Calculated properties

When the reaction C2H5* → C2H5(g) (desorption of a radical) at a surface In atom on otherwise clean InP(110) (a neighbouring P bears nothing, 1.47 nm² cell) is calculated with RPBE//r²SCAN+rVV10 (remark: not checked against measurements), the energy of desorption is 0.44 eV.
We ran rev-vdW-DF2//r²SCAN+rVV10 on the reaction H* → H(g) (desorption of a radical) at a surface In atom on otherwise adsorbate-free InAs(110) surface (next to an unterminated As atom, 1.57 nm² supercell) (remark: not checked against measurements) and found that its energy of desorption is 1.44 eV.